Al3InS6 (R3) was studied in DFT (PBEsol), where its εs equals 17.

Within DFT (PBEsol), CsCaI3 (Cmcm) (lattice fixed to that of CsPbI3) is found to have an εs of 8.

Ba2Sb2O5 (P21/c) was studied in r2SCAN meta-GGA, where its εs equals 57.

Within r2SCAN+D3(BJ)-ATM, ilmenite-type ZnSnO3 (R-3) is found to have an εs of 13.